Computed values

When the (110) surface of Nb5Mn4Ru (space group P4/mmm) (8.6 Å film) is calculated with GGA-PBEsol, the mean nearest-neighbor separation is 2.530 angstrom, the film thickness (nucleus to nucleus) is 6.649 angstrom and the minimum nearest-neighbour distance is 2.398 angstrom.

When the neutral point defect V(Y) in Mg3Y (space group Pm-3m) (Y-rich environment, 32 atoms per supercell) is calculated with r2SCAN meta-GGA, the energy of formation is 2.0 eV.

When Li2MnBr2Cl2 (space group Pmm2) is calculated with evGW@r²SCAN, the calculated bandgap energy is 6.7 eV.

When the Sr2IrNiO6(100) surface (space group I4/m) (d_slab = 10.9 Å) is calculated with GGA-PBEsol, the N(E) within ~0.2 eV of EF is 0.463 states/eV per atom, the spin polarisation near the Fermi level is -9.79 % and the maximum site-projected spin moment is 1.287 μB.

When the Au4In2Sb(10-11) surface (space group R-3m) (d_slab = 12.5 Å) is calculated with r2SCAN meta-GGA, the mean nearest-neighbor separation is 2.745 angstrom, the film thickness (nucleus to nucleus) is 12.22 angstrom and the minimum nearest-neighbour distance is 2.684 angstrom.

When the point defect S(N) (next to 4 Hf, 1 Mo and 1 Ti) in Hf2TiMoN2 (space group Amm2) (substituted fraction x = 1/8) is calculated with SevenNet-0 (machine-learned potential), the substitution energy is 1.7 eV.

When the point defect P(Se) (next to 4 Zn) in CdZn7S6Se2 (space group P1) (substituted fraction x = 1/4) is calculated with GGA-PBEsol, the substitution energy is 1.9 eV.

We ran HSE06+D3 on a freestanding sheet of silicon diselenide (SiSe2) (space group P-4m2) (thickness of 2 layers) and found that its ionization potential (IP) is 5.4 eV.

We ran HSE06 hybrid DFT on the neutral point defect V(Ga) in GaAlNAs (space group P2221) (32-site supercell, all Δμ = 0 relative to the elemental phases) (remark: doubtful: it includes the strain energy of another functional's geometry) and found that its energy of formation is 1.4 eV.

When YScCr2O8 (space group I-4m2) is calculated with GGA-PBEsol, the calculated bandgap energy is 0.0 eV.

When the point defect As(Ge) in La2GeBr2 (space group P-3m1) (substituted fraction x = 1/7) is calculated with HSE06+D3(BJ), the calculated largest gap near EF is 0.612 eV and the calculated energy gap between occupied and unoccupied states is 0.000 eV.

When Cr3Fe (space group R-3m) is calculated with MACE-MPA-0 (machine-learned potential), the lowest zone-center optical phonon frequency (negative if imaginary) is 134.2 cm⁻¹.